DFT results

| Formula | Space group | Method | Result |
|---|---|---|---|
| monoclinic LiO12P4Sm | No. 15 | r2SCAN | electron occupation of the 5d subshell per samarium atom 1.1; centroid of the occupied Sm 5d PDOS (E_VBM = 0) -3.16 eV; electron occupation of the 3p subshell per phosphorus atom 1.1; centroid of the occupied P 3p PDOS (E_VBM = 0) -5.36 eV; electron occupation of the 2p subshell per oxygen atom 5.0; centroid of the occupied O 2p PDOS (E_VBM = 0) -2.50 eV |
| orthorhombic intermetallic VMoAl | No. 63 | r2SCAN | electron occupation of the 3d subshell per vanadium atom 3.9; centre of gravity of the occupied V 3d states with respect to the Fermi energy -1.70 eV; electron occupation of the 4d subshell per molybdenum atom 5.4; centre of gravity of the occupied Mo 4d states with respect to the Fermi energy -2.33 eV; electron occupation of the 3p subshell per aluminum atom 2.3; centre of gravity of the occupied Al 3p states with respect to the Fermi energy -3.36 eV |
| orthorhombic intermetallic Hf3NbIn2 | No. 65 | r2SCAN | electron occupation of the 5d subshell per hafnium atom 3.0; centre of gravity of the occupied Hf 5d states with respect to the Fermi energy -1.56 eV; electron occupation of the 4d subshell per niobium atom 4.4; centre of gravity of the occupied Nb 4d states with respect to the Fermi energy -1.14 eV; electron occupation of the 5s subshell per indium atom 1.0; centre of gravity of the occupied In 5s states with respect to the Fermi energy -6.17 eV |
| triclinic GaH2NpO6 | No. 2 | r2SCAN | electron occupation of the 5f subshell per neptunium atom 3.5; centroid of the occupied Np 5f PDOS (E_VBM = 0) -2.22 eV; electron occupation of the 2p subshell per oxygen atom 4.6; centroid of the occupied O 2p PDOS (E_VBM = 0) -2.71 eV; electron occupation of the 1s subshell per hydrogen atom 0.3; centroid of the occupied H 1s PDOS (E_VBM = 0) -5.76 eV |
| monoclinic barium beryllium chloride BaBeCl4 | No. 11 | r2SCAN+rVV10 | electron occupation of the 5p subshell per barium atom 6.0; centroid of the occupied Ba 5p PDOS (E_VBM = 0) -10.54 eV; electron occupation of the 3p subshell per chlorine atom 5.6; centroid of the occupied Cl 3p PDOS (E_VBM = 0) -1.33 eV |
| C18H32N8O6PtS4 | P-1 | r2SCAN+rVV10 | electron occupation of the 2p subshell per nitrogen atom 3.5; centroid of the occupied N 2p PDOS (E_VBM = 0) -5.65 eV; electron occupation of the 1s subshell per hydrogen atom 0.6; centroid of the occupied H 1s PDOS (E_VBM = 0) -5.93 eV; electron occupation of the 5d subshell per platinum atom 8.8; centroid of the occupied Pt 5d PDOS (E_VBM = 0) -2.23 eV |
| hexagonal intermetallic ZrCuIn | No. 186 | r2SCAN | electron occupation of the 5p subshell per indium atom 2.7; centre of gravity of the occupied In 5p states with respect to the Fermi energy -2.29 eV |
| orthorhombic strontium gallium aluminum germanide Sr3GaAlGe2 | No. 44 | r2SCAN | electron occupation of the 4s subshell per germanium atom 1.5; centre of gravity of the occupied Ge 4s states with respect to the Fermi energy -8.41 eV; electron occupation of the 4p subshell per germanium atom 3.7; centre of gravity of the occupied Ge 4p states with respect to the Fermi energy -2.09 eV |